Computed values

- Ga vacancy near the SiO2 interface on both polar faces of Al0.25Ga0.75N, 0.8 Å into the Al0.25Ga0.75N from interface 1, the metal face, (0001), of Al0.25Ga0.75N against SiO2, at a site bonded to 3 N + 1 O: HSE06 (remark: one site in one model) net spin moment (charge state +2) 1 μB, shortest distance across the vacancy, N-N (charge state +2) 1.16 Å, largest Hirshfeld spin of one atom, on N (charge state +2) 0.46 μB